DFT results

the (100) Ga2HfTi2 surface in #127 (7.2 Å slab) was studied in PBEsol, where its work function equals 4.01 eV.
the (10-10) Al3PdSc3Si2 surface in #189 (17.1 Å slab) was studied in PBEsol, where its work function equals 3.34 eV.
The (010) surface of VPd5 in Cmmm (22.8 Å film) was studied in r2SCAN, where its work function equals 4.75 eV.
Within optB86b-vdW, a (001) film of NiHfAs2 (about 13 Å thick (on the ordered crystal's own axes), with Bi for the outermost As) is found to have a work function of 4.28 eV.
the (010) B2Ir2Y surface in #70 (6.9 Å slab) was studied in mTASK, where its work function equals 4.18 eV.
Within r2SCAN, the (11-20) Co2CuNi surface in #156 (7.4 Å slab) is found to have a work function of 4.38 eV.
The (11-20) surface of Ru2CoNi in R-3m (3.9 Å film) was studied in PBEsol, where its work function equals 4.53 eV.
Within HISS, a (110)-oriented film of Ag3Al2Cu (approximately 9 Å thick, indexed in the ordered unit cell, with Au on the outermost Ag sites) (remark: doubtful) is found to have a work function of 4.52 eV.
The (010) surface of YPt2In in P21/m (8.7 Å film) was studied in r2SCAN, where its work function equals 4.11 eV.
the (10-11) Ag2Pt3 surface in #164 (9.4 Å slab) was studied in HSE06, where its work function equals 4.85 eV.
the (010) InN3Sc2 surface in #15 (4.8 Å slab) was studied in r2SCAN+rVV10, where its work function equals 4.29 eV.
Within PBEsol, the (001) Au8CuIn2 surface in #71 (11.8 Å slab) is found to have a work function of 4.68 eV.